First-principles data

When Sc on Ga's site in beta-Ga2O3 (C2/m) (octahedral Ga site, neutral, 1e20 defects/cm³, averaged over directions) is calculated with r2SCAN + T-matrix and Boltzmann transport (remark: this method missed its lab check; probably a little high, from the phonon mesh), the relative reduction in κ_ph (300 K) is 3.0 % and the Δ(1/κ) at 300 K is 1.7 m K/kW.
When an iron dopant on a zirconium site (Fe(Zr)) in baddeleyite (ZrO2) (charge -1, spin 5/2, about C1 symmetry, nucleus: O with 3 Zr at 2.14 to 2.30 Å and 1 Fe at 2.17 Å, 2.17 Å from the atom with the most spin) is calculated with HSE06 hybrid DFT, the smallest-magnitude principal value of the ¹⁷O hyperfine tensor is -5.79 MHz, the ¹⁷O A-tensor eigenvalue of intermediate magnitude is -6.38 MHz, the oxygen-17 hyperfine interaction tensor eigenvalue farthest from zero is -12.3 MHz and the core-polarisation term of the isotropic ¹⁷O HFCC is 1.77 MHz.
When the etch step HCl(g) → Cl (on 1 Ta) + H (on 1 N) (HCl splitting its H-Cl bond, starting over Ta and N) on bare cubic TaN(100), distorted (1.54 nm² cell) is calculated with RPBE//r2SCAN+rVV10 (remark: not checked against measurements; its electronic state is in doubt; the ideal slab's distortion is peculiar to this cell), the reaction energy from the separated reactants to the product is -1.61 eV.
We ran RPBE//rev-vdW-DF2 on N(CH3)2/RuSi(110), CsCl-type, Ru/Si-terminated surface (0.97 nm² cell) (remark: not checked against measurements; the surface itself rearranges) and found that its integral formation energy per adsorbate at 6.2 nm⁻² coverage, vs. CH4(g), NH3(g) and H2(g) is 3.67 eV.
When gaseous MgCl(SMe) (name: chloro(methanethiolato)magnesium) is calculated with CCSD(T)//ωB97X-D3(BJ) (remark: not checked against measurements), the first vertical ionization energy is 9.11 eV, the ionization energy (adiabatic) is 8.85 eV, the vertical electron affinity (VEA) is 0.30 eV, the EA_adiab is 0.99 eV and the anion vertical detachment energy is 1.68 eV.
We ran r2SCAN+rVV10//rev-vdW-DF2 on the conversion of adsorbed NH3 and adsorbed oxygen into adsorbed NH2 and adsorbed OH on Al/Co-terminated CoAl(110) (remark: not checked against measurements; the slab's lower magnetic state isn't used) and found that its reaction energy E_rxn, non-interacting separate adsorbates is 0.15 eV.
When a Ga atom (bonded to 4 O; 3.34 Å from the defect) at interstitial H (charge -1; as a hydroxyl; nearest metals Ga at 2.4 Å, In at 2.5 Å, Ga at 3.0 Å, In at 3.3 Å and Ga at 3.3 Å) in amorphous InGaZnO_x (In/Ga/Zn molar ratio 1/2/1) is calculated with HSE06 on r2SCAN geometries (remark: such values missed their lab check; a learned potential made the glass; metals trap two of the electrons, and in HSE06 such forms are almost never as stable as charge +1; includes a lasting rearrangement of the glass), the ⁷¹Ga QCC (C_Q) is 14.9 MHz.
We ran rev-vdW-DF2 on an ordered monolayer of the amine C10H6F17N (R-NH2 → RNH2*, R = 1H,1H,2H,2H-perfluorodecyl) on bare monoclinic HfO2(001) (3.79 molecules per nm², 1 per cell) (remark: this kind of calculation missed its lab check; such tilts were far too large) and found that its tail tilt angle θ from the surface normal is 5 degrees.